First-principles data

crystal	system	functional	fluorine-sulfur distance in the transition-state geometry, for the bond that breaks [Å]	ν_imag of the transition state (lower bound) [1/cm]
uncovered 4H-SiC(11-20)	etch step SF6(g) → 4 F (each on 1 Si) + SF2 (on 1 C) (SF6 breaking its S-F bond), 1.07 nm² surface cell	r²SCAN+rVV10	1.87	591